Computed values

## amorphous Ga₂O₃ (a-Ga₂O₃), Ga atom (bonded to 5 O; 2.43 Å from the defect) at interstitial H (charge -1; as a hydroxyl; nearest metals Ga at 2.4 Å, Ga at 2.5 Å, Ga at 2.7 Å, Ga at 2.9 Å and Ga at 3.2 Å)
DFT-r2SCAN results
remark: not checked against measurements; a learned potential made the glass; metals trap two of the electrons; includes a lasting rearrangement of the glass; without the cell's charged background, about 0.2 eV higher per unit of positive charge; with the core hole its sign may differ
initial-state gallium 1s core-electron binding energy minus its mean value in the film without defects: -0.13 eV
Ga 1s binding energy shift in the initial-state approximation, relative to the same atom without the defect: 0.56 eV

## Si (Fd3̄m, No. 227), undissociated screw dislocation with interstitial La at its core,, Burgers vector 1/2⟨110⟩, line along ⟨110⟩, core structure: glide set, reconstructed with a double period, one defect per 15.4 Å of line
DFT-r2SCAN results
remark: this method missed its lab check; the clean core has a lower form, which was corrected for
Eb to the dislocation (q = +1, Eb > 0 attractive): 3.49 eV
Eb to the dislocation (q = 0, Eb > 0 attractive): 3.50 eV

## bilayer of GaSe-type GaInS2 (S-In-Ga-S from the bottom) on ZrS2 in AbC AccA stacking, stacking sequence read from the bottom up, capital letters denote anions, lattice-matched by strain
HSE06 on r2SCAN+rVV10 geometries results
remark: not checked against measurements
calculated band gap: 1.90 eV

## ZrHfO₄ (Pc, No. 7), S(O) center, at an O site coordinated by 2 Hf and 1 Zr (mean distance 2.11 Å), magnetic moment 1 μB in charge state +1 and 0 μB in charge state 0
HISS results
remark: one charge is never the lowest (negative U); the host also self-traps holes; such values missed their lab check
FWHM at 0 K of the luminescence from hole capture by a centre of charge 0: 0.48 eV

## unsupported 6-cation-layer slab model of the rutile (P42/mnm) TiO₂ (110) surface, 2×1 cell, bare, doped with 2 N for O and 1 O vacancy per 38 Å² cell, dopants in the middle layers
r2SCAN+rVV10 results
remark: not checked against measurements
average number of cations coordinated to N: 3
mean distance from N to its bonded neighbours: 1.875 angstrom
average q_Bader(N): -1.36 e
minimum N–oxygen vacancy separation: 2.44 angstrom
shortest N–N distance: 2.96 angstrom
shortest distance from O vacancy to N: 3.98 Å

## Ru(0001) with 1 ML of H in fcc sites, F atom (bonded to C) of intact adsorbed CF, coverage 0.99 × 10¹⁴ cm⁻²
r2SCAN on r2SCAN+rVV10 geometries results
remark: at best metastable, as a reacted form is lower; a bond of the surface opens
net Bader charge of the fluorine atom in the ground state: -0.65 e
F Bader charge (core-hole state, incl. hole charge): 0.01 e
number of electrons gained by the adsorbate on core-hole formation from Bader analysis, which overestimates the charge transfer: 0.77

## SiC (F4̄3m, No. 216), magnesium on the silicon sublattice at the Si-core Lomer dislocation, Burgers vector 1/2⟨110⟩, line along ⟨110⟩, glide plane (001), core structure: 5/7 ring, one defect per 12.3 Å of line
dielectric-dependent r2SCAN hybrid on r2SCAN geometries results
remark: the same calculation in r2SCAN missed its lab check in Si; the crystal between the cell's cores is strongly sheared
Eb to the dislocation (q = -1, Eb > 0 attractive): 1.97 eV

## the aqueous equilibrium [Ba(H2O)9]²⁺ + C5H7O2⁻ ⇌ [Ba(C5H7O2)(H2O)7]⁺ + 2 H2O, ligand, in any protonation state: acetylacetonate
ωB97M-V/C-PCM//B3LYP-D4 with no outer waters results
remark: the same calculation in ωB97M-V/SMD missed its lab check
log₁₀ K_bind (25 °C): 7.3

## reaction Si3H8* → SiH3SiH2* + SiH3* on Si-terminated PtSi(011) (axes b < a < c) precovered with 6.3 Cl per nm², supercell area of 1.58 nm²
optB88-vdW//rev-vdW-DF2 results
remark: the same calculation in rev-vdW-DF2 missed its lab check on clean surfaces' barriers; the surface itself rearranges
reverse Ea relative to isolated adsorbed products: 1.78 eV

## CdMg₃Te₄ (P4̄3m, No. 215), Cr(Cd) center, ordered alloy, elemental reference states for all atomic chemical potentials
rev-vdW-DF2 with HSE06 band edges results
remark: not checked against measurements
formation energy (EF = Eg/2): 1.65 eV
thermodynamically stable charge state at EF = E_VBM + Eg/2: 0.00 e

## amorphous gallium-zinc oxide (1:1 Ga:Zn), O atom (bonded to 1 Ga and 2 Zn at 1.81 to 1.98 Å) (the lower in coupling of 2 such), defect-free quenched configuration #5
DFT-r2SCAN results
remark: such values missed their lab check; a learned potential made the glass
C_Q (e²qQ/h) of ¹⁷O: 4.70 MHz
η (EFG): 0.69

## AlGaSb₂ (P4̄m2, No. 115), Ni(Al) center, chemically ordered alloy
r2SCAN+rVV10 with HSE06 band edges results
remark: spin-orbit coupling matters here, and is left out; less sure for a partly filled d or f shell; a charge may not be stable; this method missed its lab check
(-1/-2) charge transition level above the VBM: 0.97 eV
(-1/-2) charge transition level below the CBM: 0.12 eV